Computed values

1. intermetallic Pt3Ag5 (P4/mmm, #123): DFT-PBEsol DOS near EF (about ±0.4 eV) 0.730 states/eV per atom
2. palladium tin phosphide (Pd7SnP2) (Fmmm, #69), Pt_{Pd} defect (12-fold site), site fraction 1/21: optPBE-vdW DOS near EF (about ±0.4 eV) 0.463 states/eV per atom
3. intermetallic Ba5Ga2Al3Sn (P-6m2, #187): DFT-HSE06 DOS near EF (about ±0.4 eV) 0.301 states/eV per atom, Voigt–Reuss–Hill shear modulus 24.30 GPa, VRH Young's modulus 58.52 GPa, elastic tensor component C11 67.58 GPa, elastic tensor component C12 15.60 GPa, elastic tensor component C13 16.01 GPa
4. intermetallic In5Ga2Sn4 (C2/m, #12), Ge_{Sn} defect (8-fold site), site fraction 1/12: WC DOS near EF (about ±0.4 eV) 0.462 states/eV per atom
5. Hf4Zr3N8 (C2/m), Mo substituting for Zr (site 2 of 2), 1 in 6: DFT-r2SCAN DOS near EF (about ±0.4 eV) 0.259 states/eV per atom
6. GaY8Ge3Te4 (R-3m, #166), Ge_{Te}^{×} defect (site 1 of 2), simulation box of 32 atoms: DFT-PBEsol DOS near EF (about ±0.4 eV) 0.463 states/eV per atom
7. triiron aluminide (Fm-3m, #225), Ru_{Fe} defect (next to 8 Fe), site fraction 1/24: DFT-PBEsol DOS near EF (about ±0.4 eV) 1.072 states/eV per atom, spin polarization around the Fermi energy -15.87 %, cell spin magnetic moment 44.58 Bohr magnetons, maximum atom-resolved spin moment 2.373 Bohr magnetons
8. intermetallic MgNbPd6 (P4/mmm, #123), Mg_{Nb}^{×} defect, simulation box of 32 atoms: r²SCAN+SOC DOS near EF (about ±0.4 eV) 0.655 states/eV per atom
9. zinc gallium oxide (Zn3GaO4) (I-42m, #121), Ga_{Zn}^{×} defect (site 1 of 2), simulation box of 32 atoms: DFT-PBEsol DOS near EF (about ±0.4 eV) 0.108 states/eV per atom
10. HfNi4Al3 (R-3m), Cd substituting for Al (8-fold site), 1 in 12: DFT-r2SCAN DOS near EF (about ±0.4 eV) 0.491 states/eV per atom
11. Zr3Ti4N7 (R-3m): TASK DOS near EF (about ±0.4 eV) 0.358 states/eV per atom
12. intermetallic Ti3W5 (C2/m, #12), W_{Ti}^{×} defect (next to 8 Ti and 6 W), simulation box of 24 atoms: DFT-HSE06 DOS near EF (about ±0.4 eV) 0.686 states/eV per atom